formula, symmetry, case, method, remark, result
monoclinic Rh2PtAl4, C2/m, -, PBEsol, -, D(E) averaged from about 0.4 eV below to about 0.4 eV above EF 0.286 states/eV per atom
monoclinic PtTaNbTe6, Cm, -, HSE06, -, D(E) averaged from about 0.4 eV below to about 0.4 eV above EF 0.206 states/eV per atom
triclinic TiSnSe4, P-1, -, r2SCAN+D3(BJ), -, unit-cell edge length a 3.677 Å; lattice parameter b 6.551 Å; unit-cell parameter c 12.59 Å
Mg2ZrPt9, P4/mmm, "Pd substituting for Pt (site 1 of 4), 1 in 18", TM, doubtful: it includes the strain energy of another functional's geometry, ΔE_sub 0.2 eV
rhombohedral Ni3AuSb8, R-3, "Sb_Ni (q = 0) center, 48-atom cell", AM05, -, D(E) averaged from about 0.4 eV below to about 0.4 eV above EF 0.423 states/eV per atom
orthorhombic NbPt2, Immm, "(110) face, 11.4 Å film", HISS, -, calculated electronic band gap 0.0 eV
monoclinic Sr3Al2Sn4, C2/m, "Ga_Al center, 1 in 6", WC, doubtful: it includes the strain energy of another functional's geometry, ΔE_sub -0.1 eV
tetragonal Ag6SiSO8, I41/amd, "Hf_Ag center (4-fold site), 1 in 12", HSE06, -, calculated largest energy gap near the Fermi level 0.396 eV; calculated gap between the highest occupied and lowest unoccupied levels 0.000 eV
tetragonal AgAlSiTe4, I-4, -, HSE06, -, volume 31 Å^3/atom
CeCuOTe, P4/nmm, "(100) surface, 4.0 Å film", HSE06, doubtful: it includes the strain energy of another functional's geometry, surface energy σ 0.5 J m-2
trigonal Bi2STeCl2, P3m1, "I_Cl center (site 1 of 2), 1 in 8", HSE06+D3(BJ), doubtful: it includes the strain energy of another functional's geometry, ΔE_sub 0.4 eV
tetragonal MgLaIrGe2, I-4m2, "(100) face, 6.2 Å film", optB86b-vdW, doubtful: it includes the strain energy of another functional's geometry, surface energy σ 1.5 J m-2
GdSi, Pnma, "(010) surface, 7.7 Å film", HSE06, -, magnetic moment 3.8 Bohr magnetons per atom
rhombohedral CrAuF6, R-3, "Ni_Cr center, 1 in 4", PBEsol+SOC, "doubtful: the moment doesn't fit the electron count, so bands are partly filled on this k-mesh", total spin magnetic moment of the cell 7.72 Bohr magnetons; largest atomic spin magnetic moment 1.950 Bohr magnetons; maximum magnitude of the site-projected orbital moment 0.226 Bohr magnetons
trigonal HfNb5C3N3, P3m1, "V_C (q = 0) center (site 3 of 3), 48-atom cell", r²SCAN, -, mean outward relaxation of the nearest neighbours around the defect 0.041 Å; maximum host-atom displacement Δr_max 0.092 Å
Ba2MgBi2, C2/c, "Na substituting for Mg, 1 in 6", SevenNet-l3i5 (machine-learned potential), -, ΔE_sub 0.3 eV
monoclinic FrLi2AgS2, C2/m, -, HSE06, doubtful: the cell and its end members may not have kept one structure, FrLi3S2–FrAg3S2 mixing energy (P-3m1 endmembers as reference) -19.06 meV/atom
tetragonal HfZrTi2N4, P4mm, "(110) face, 4.4 Å film", MS-B86bl, -, E_vac − EF 2.5 eV
tetragonal Ta2WB2, P4/mbm, "(100) face, 18.2 Å film", r²SCAN, -, E_vac − EF 4.3 eV
CoPt2Ni, -, "(100) surface slab, about 9 Å thick ({110} on the underlying tetragonal axes), with Ru for the outermost Pt", HSE06, doubtful, E_vac − EF 4.6 eV
orthorhombic TaW3Nb, Fmm2, -, PET-MAD-S 1.6 (machine-learned potential), -, GH 82.97 GPa; isotropic Young's modulus in the Voigt–Reuss–Hill (VRH) scheme 217.4 GPa; Poisson's ratio (Hill) 0.310; longitudinal wave velocity of the polycrystalline aggregate 4.287 km s⁻¹; transverse acoustic velocity vT in polycrystalline form 2.248 km s⁻¹; θD^el 292.9 K
Ag2ZnAlF7, Imma, "Hg substituting for Ag (8-fold site), 1 in 8", r2SCAN+D3(BJ)-ATM, -, total spin magnetic moment of the cell 1 Bohr magnetons; largest atomic spin magnetic moment 0.398 Bohr magnetons
rhombohedral Zn2SnGeO6, R3, -, mBJ, -, calculated largest energy gap near the Fermi level 3.099 eV; calculated gap between the highest occupied and lowest unoccupied levels 3.099 eV
Hf2S3Te, -, "neutral Hf vacancy (4-fold site) in a sheet, 36-atom cell", HISS, -, calculated largest energy gap near the Fermi level 1.266 eV; calculated gap between the highest occupied and lowest unoccupied levels 1.266 eV